DFT results

LaSiN₂F (C222₁, No. 20) by r²SCANh, of the electrons alone, at long wavelengths → birefringence magnitude 0.113, refractive index 2.068